First-principles data

molybdenum thermal ALD on the Mo(110) surface by alternating MoI4 and Al(CH3)3 pulses, doses: 10 Pa for 2 s then 100 Pa for 10 s, with 5 s purges
functional: a mean-field microkinetic model on rev-vdW-DF2 (worse than guessing on published processes)
remark: this model missed its lab check; saturation is unsure, as dense layers rebuild the surface; no growth of Mo, with solid C favoured; that may be false, as this functional puts deposition too far uphill; the outcome rests on a by-product's vapour pressure, which is very unsure
net number of Mo atoms deposited per unit area per cycle at 400 °C: 0.00 atoms/nm²

gas-phase reaction Al(N(CH3)2)2Cp → Al(CH3NCH2)Cp + HN(CH3)2
functional: r²SCAN-D4//PBE0-D3(BJ)
remark: not checked against measurements
reaction enthalpy ΔrH at T = 298 K: 241.3 kJ/mol

gaseous CF3CF=CHF, name: (Z)-1,2,3,3,3-pentafluoropropene
functional: ωB97M-V without VV10//ωB97X-D3(BJ)
permanent dipole moment: 1.60 D
static electronic polarizability (αxx + αyy + αzz)/3: 6.34 Å3

bare TiN(100), reaction Mo(PhEt)2 → C16H19Mo* + H* (by C-H scission, on the surface's metal atoms; Mo(PhEt)2 = bis(ethylbenzene)molybdenum), 1.16 nm² cell
functional: r²SCAN+rVV10
remark: crowded by its periodic images
C–H separation at the saddle point for the bond that breaks: 1.70 Å
lower limit of the transition-state imaginary frequency: 463 cm-1
ZPE contribution to the energy of the transition state measured from the separated reactants: -0.18 eV

Br atom transfer from adsorbed SiHBr2 to the Si-terminated (112) surface of tetragonal MoSi2, leaving SiHBr*
functional: r²SCAN+rVV10//rev-vdW-DF2
remark: not checked against measurements
energy of reaction with all species adsorbed separately: -0.51 eV

amorphous SiO2 with 4.1×10¹⁴ OH/cm², reaction O-H* + Si(OH)(OtBu)3 → O-Si(OtBu)3* + H2O (Si(OH)(OtBu)3 = tris(tert-butoxy)(hydroxy)silane), 10 Pa gas pressure, 1.45 nm² cell
functional: transition-state theory on HSE06-D3(BJ)//r²SCAN+rVV10
remark: r2SCAN+rVV10 missed its lab check on sticking probabilities; one patch of a glass that a learned potential made; the slab has a lower form; with estimated vibrations
log10 of the net rate per site in s⁻¹ at 150 °C, ignoring competing reactions: -7.8
log10 of the net rate per site in s⁻¹ at 250 °C, ignoring competing reactions: -4.7
log10 of the net rate per site in s⁻¹ at 350 °C, ignoring competing reactions: -4.4
log10 of the net rate per site in s⁻¹ at 450 °C, ignoring competing reactions: -4.2

AlCl4 adsorbed on Al-terminated Al3Ti(110)
functional: rev-vdW-DF2
remark: some starts fell apart, so it may be short-lived
nearest surface Ti distance from adsorbate Al: 2.76 Å
minimum Al-Al bond length between adsorbate and surface: 2.92 Å
nearest surface Al distance from adsorbate Cl: 2.35 Å
longest Al–Cl bond in the adsorbed species: 2.45 Å

gaseous VO(OiPr)2⁻, triplet, anion of: diisopropoxooxovanadium
functional: ωB97M-V//ωB97X-D3(BJ)
remark: the singlet is spin-contaminated, so the true gap may differ much
Eel(S = 0) − Eel(S = 1): 0.16 eV

Y2Si2O7 glass, reaction Si-O + H2O → Si-OH + H-O of one molecule with one Si-O bond, for one 1.57 Å Si–O bond chosen for a low-energy transition state, attacked Si bonded to 4 O, leaving O bonded to 1 Si and 1 Y with a bond angle of 139°
functional: PBE0-D3(BJ) on r²SCAN+rVV10 geometries
remark: barely checked against measurements; a learned potential made the glass; other bonds change too; probably about 0.2 eV too low, to judge by coupled cluster on molecules; the search is unsure in glasses with a metal; the highest of 2 saddles; the attacked bond doesn't fully break; includes a lasting rearrangement of the glass; a higher saddle may lie on the way
relative TS energy ΔETS (w.r.t. the gas-phase reactant and guest-free glass): -0.10 eV

two-atom system of uncharged H and Zn in free space, lowest-lying state found, classical elastic scattering, repulsive part of the interaction, Zn initially at rest, vs. H lab kinetic energy
functional: scalar-relativistic r²SCAN
remark: not checked against measurements
cross-section for nuclear stopping at an energy of 102 eV: 2.31 eV Å²
cross-section for nuclear stopping at an energy of 305 eV: 3.18 eV Å²
cross-section for nuclear stopping at an energy of 1015 eV: 3.87 eV Å²
cross-section for nuclear stopping at an energy of 3046 eV: 3.56 eV Å²

the gas-phase dissociation SiFCl2Br → SiCl2Br + F
functional: PBE0-D3(BJ)//ωB97X-D3(BJ)
remark: not checked against measurements
BDE(0 K): 6.25 eV

amorphous In-Ga oxide (In:Ga = 1:1), O atom (bonded to 3 In; 3.37 Å from the defect) at an O vacancy holding two H (charge +2; as one H on metal and a hydroxyl; the missing O was bonded to 2 In and 1 Ga; nearest metals Ga at 1.9 Å, In at 2.3 Å, In at 2.3 Å, Ga at 3.6 Å and In at 3.7 Å)
functional: DFT-r2SCAN
remark: such values missed their lab check; a learned potential made the glass
¹⁷O NMR quadrupolar coupling parameter C_Q: 5.48 MHz
EFG asymmetry parameter η: 0.38

clean copper (111) surface, full inhibitor layer of ethanethiol (bound by EtSH → C2H5S* + ½ H2), A = 1.48 nm², θ = 6.1 molecules nm⁻²
functional: r²SCAN+rVV10
maximum pinhole diameter after loss of the most weakly bound molecule: 2.8 Å
A_vdW/A_surface, with A_vdW the area covered by the molecules' van der Waals spheres: 0.97
maximum pinhole diameter: 0.5 Å
⟨z_top⟩ of the adsorbed molecules relative to the surface: 5.3 Å

2H-MoS2 [P63/mmc], In on Mo's site
functional: r²SCAN+rVV10 with HSE06 band edges
remark: a lower state may be missing; this method missed its lab check
trap level Et − Ev (0/−): 0.52 eV
trap depth Ec − Et (0/−): 0.96 eV
trap level Et − Ev (−/2−): 0.99 eV
trap depth Ec − Et (−/2−): 0.48 eV

Sb on Ge's site in free-standing monolayer GeSe (puckered)
functional: r²SCAN+rVV10
remark: one charge is never the lowest in HSE06 (negative U); such values missed their lab check
trap level Et − Ev (+/0): 0.80 eV
trap depth Ec − Et (+/0): 0.81 eV
(+1/0) charge transition level relative to the vacuum level: -4.19 eV
trap level Et − Ev (0/−): 0.98 eV
trap depth Ec − Et (0/−): 0.62 eV
(0/-1) charge transition level relative to the vacuum level: -4.00 eV

an O vacancy near the interface of amorphous SiO2 on amorphous InGaZnO4 (model 2), 6.6 Å into the amorphous InGaZnO4 from interface 1, at a site bonded to 3 Ga + 1 In, Fermi level at the VBM of amorphous InGaZnO4, against O2 molecules
functional: DFT-HSE06
remark: one site in one model; a nearby site is lower; a lower state of another sort isn't counted; a lower structure may be missing; not checked against measurements
formation energy of the defect with charge q = +2: 0.21 eV

t-phase ZrO2 (space group P42/nmc) with 18.8 cation% Ti, zero pressure, one Zr26Ti6O64 SQS
functional: DFT (LDA)
remark: the same calculation in r2SCAN+rVV10 missed its lab check; the tetragonal cell is distorted, and is tetragonal only on average
energy referenced to the polar Pca21 structure: 0.4 meV per formula unit

2H-WS2 (P63/mmc) with As on 2.08% of the S sites (7.7×10²⁰ cm⁻³), bulk layered crystal, periodic array of neutral dopants, at the undoped r2SCAN+rVV10 lattice, no spin-orbit coupling
functional: TASK on r²SCAN+rVV10 geometries
remark: not checked against measurements
energy of the conduction valley at 0.25 of the way from K to H relative to the band edge (undoped host): 0.022 eV
change on doping in the energy of the conduction valley at 0.25 of the way from K to H relative to the band edge: 0.030 eV

monoclinic Ga2O3, defect pair of Be incorporated on the Ga sublattice and Zn incorporated on the Ga sublattice (Be_Ga–Zn_Ga), charge -1, at a 4-fold site of Ga and a 6-fold site of Ga, C1 symmetry, atom: the defect's Be, with 4 O as neighbours
functional: HSE06 at r²SCAN's lattice
highest single-atom vibrational wavenumber with all other atoms frozen: 718 cm-1

two-atom system of uncharged Mg and V in free space, lowest-energy electronic solution found, head-on encounter, energy as ECM
functional: scalar-relativistic LDA
remark: not checked against measurements
distance of closest approach at 1 eV: 1.961 Å
distance of closest approach at 3 eV: 1.745 Å
distance of closest approach at 10 eV: 1.441 Å
distance of closest approach at 30 eV: 1.169 Å
distance of closest approach at 100 eV: 0.892 Å
distance of closest approach at 300 eV: 0.627 Å

amorphous In-Zn oxide (In:Zn = 1:2), O atom (bonded to 1 In and 2 Zn; to 2 In and 2 Zn without the defect; 3.82 Å from the defect) at an O vacancy holding two H (charge +2; as one H on metal and a hydroxyl; the missing O was bonded to 2 In and 2 Zn; nearest metals Zn at 2.0 Å, In at 2.1 Å, In at 2.6 Å, Zn at 3.0 Å and Zn at 3.0 Å)
functional: LAK on r²SCAN geometries
remark: such values missed their lab check; a learned potential made the glass
¹⁷O NMR quadrupolar coupling parameter C_Q: 2.24 MHz

gas-phase reaction AlMe2Cl(C2H4) → AlMe2Cl + C2H4
functional: ωB97M(2)//PBE0-D3(BJ)
remark: this method missed its lab check; a ligand is only loosely held
bond dissociation energy at 298 K (as an enthalpy): 35.3 kJ/mol

gaseous Al(NCO)2, name: bis(isocyanato)aluminium
functional: ωB97M-V//ωB97X-D3(BJ)
Al 3s character of the excess-electron orbital in the relaxed anion: 56 %
Al 3p character of the excess-electron orbital in the relaxed anion: 24 %
N 2p character of the excess-electron orbital in the relaxed anion: 6 %
portion of the geometry-optimised anion's extra-electron orbital falling outside the shells occupied in the free atoms: 4 %
excess-electron orbital RMS radius (optimised anion): 2.0 Å

V_O in a-InGaZnO4 (cooling rate 3 K/ps), realization no. 1 of the 168-atom cell, electron chemical potential at the CBM, atomic reference ½O2
functional: HSE06 (relaxed in HSE06)
remark: a learned potential made the glass; not checked against measurements; the highest saddle's energy is only estimated
E_f + Em (lowest formation energy, long-range migration barrier), q = +2: 3.75 eV

an isolated pair of neutral Mg and Xe atoms, lowest electronic state found, classical scattering by the repulsive part of the potential, Xe striking Mg at rest, by laboratory energy
functional: scalar-relativistic r²SCAN
remark: not checked against measurements
cross-section for nuclear stopping at an energy of 640 eV: 715 eV Å²
cross-section for nuclear stopping at an energy of 1921 eV: 1210 eV Å²
cross-section for nuclear stopping at an energy of 6402 eV: 2010 eV Å²
cross-section for nuclear stopping at an energy of 19206 eV: 2810 eV Å²

OH-terminated m-HfO2(-111) (terminal OH: 2.3 nm⁻², bridging OH: 2.3 nm⁻²), O atom (in C8H21HfN2O; bonded to H and Hf, and to Hf of the surface; donating an H bond to O) of the adsorbed product of the step O-Hf(NEt2)3* + H2O → O-Hf(NEt2)2(OH)* + HNEt2 (earlier: Hf(NEt2)4 binds at O-H and loses NEt2 as HNEt2), adsorption density 0.76 nm⁻²
functional: HSE06 ΔSCF on r²SCAN+rVV10 geometries
remark: its lab check passed, but had no case like this; the product may have lower forms
O 1s core-electron binding energy (CEBE) from the adsorbate-free substrate's vacuum level on a scale anchored to one measured line: 536.71 eV
O 1s BE shift from the substrate signal: 1.51 eV

Mo single atom + V_Te(top) + V_Te(bottom), same column, in free-standing 1H-MoTe2 monolayer, relaxed adsorption geometry
functional: r²SCAN+rVV10
net atomic charge of Mo from Bader analysis: 0.17 e
atomic moment of molybdenum by Hirshfeld analysis: 0.00 μB
total magnetisation: 0 μB
minimum Mo-Mo interatomic separation: 2.38 Å

4H-SiC (P63mc) with Bi on 2.78% of the C sites (1.3×10²¹ cm⁻³), periodic array of neutral dopants, site beside 4 Si (hexagonal), at the undoped r2SCAN lattice, site symmetry 3m, no spin-orbit coupling
functional: HSE06 on r²SCAN geometries
remark: not checked against measurements; another form is close in energy, and other methods may prefer it; dopant states pin the Fermi level, so the carrier count is an estimate; the valence band edge is ill-defined
theoretical mean energy of the lowest majority-spin impurity band in the gap (above the valence band edge): 0.31 eV
theoretical bottom of the lowest majority-spin impurity band in the gap (above the valence band edge): 0.09 eV
theoretical top of the lowest majority-spin impurity band in the gap (above the valence band edge): 0.98 eV
occupancy of the lowest majority-spin impurity band in the band gap: 100 %
share on Bi of the lowest majority-spin impurity band in the gap: 28 %
share on Bi's neighbors of the lowest majority-spin impurity band in the gap: 15 %

cubic rocksalt (B1) Al0.75Sc0.25N with 8.33% gallium substitution on the cation sublattice, zero pressure, one Al32Sc12Ga4N48 SQS
functional: HSE06 on r²SCAN+rVV10 geometries
remark: this method missed its lab check
theoretical energy gap (counting any defect levels): 3.08 eV

gas-phase dissociative ionization e⁻ + InMePh → InMe⁺ + Ph + 2 e⁻
functional: PBE0-D3(BJ)//ωB97X-D3(BJ)
remark: not checked against measurements
thermochemical threshold at 0 K: 8.82 eV

reaction GeCl2(NH2)(g) + e⁻ → GeCl2⁻(g) + NH2(g)
functional: r²SCAN-D4//ωB97X-D3(BJ)
remark: not checked against measurements
thermochemical threshold at 0 K: 0.15 eV

otherwise hydrogen-covered silicon (110) surface, reaction SiH3CH3(g) → SiH2CH3* + H* (dissociative adsorption) at two top atoms that surface each other across a trough (bare Si and bare Si), 1.25 nm² simulation cell
functional: transition-state theory on HSE06-D3(BJ)//r²SCAN+rVV10
remark: r2SCAN+rVV10 missed its lab check on barriers
log₁₀ of the first-order rate constant for reaction from the adsorbed state, in s⁻¹, at 800 °C: 12.1
log₁₀ of the first-order rate constant for reaction from the adsorbed state, in s⁻¹, at 1000 °C: 12.2